Simulation summary

[ωB97M-V/SMD//B3LYP-D4 with no outer waters] aqueous [Ga(C8H4O4)(H2O)4]⁺, octahedral, singlet, ligand bound by 2 carboxyl O; ligand, in any protonation state: phthalate: Ga-O(carboxyl) bond order (Wiberg) = 0.50, lowest Ga–OH2 Wiberg bond index = 0.36, max. WBI(Ga–OH2) = 0.37